Simulation summary

formula & case & theory & remark & result \\
\hline
α-cristobalite SiO$_2$(101) surface with 4.9 single silanol groups per nm² & O atom (in C2H5Cl2HfO2; bonded to C and Hf; accepting an H bond from O) of the adsorbed product of the step O-HfCl3* + glycol → O-HfCl2(OCH2CH2OH)* + HCl (earlier: HfCl4 binds at O-H and loses Cl as HCl), coverage 0.61 per nm² & r2SCAN ΔSCF on r2SCAN+rVV10 geometries & not checked against measurements; the product may have lower forms & core-level O 1s binding-energy shift (relative to O bonded to H and C in gaseous glycol, the mean over its unlike such atoms) -1.43 eV; initial-state part of the O 1s shift (relative to O bonded to H and C in gaseous glycol, the mean over its unlike such atoms) 0.66 eV; final-state (screening) part of the O 1s shift (relative to O bonded to H and C in gaseous glycol, the mean over its unlike such atoms) -2.09 eV \\
W(C$_2$H$_5$)F on the (110) surface of tungsten & - & rev-vdW-DF2 & - & shortest bond from adsorbate W to surface W 2.54 Å; shortest C-W distance (adsorbate C, surface W) 2.42 Å; shortest H-W distance (adsorbate H, surface W) 2.03 Å; adsorbate W–C bond length 2.13 Å; maximum C-H bond length within the adsorbate 1.16 Å; C–C bond distance in the adsorbate 1.54 Å \\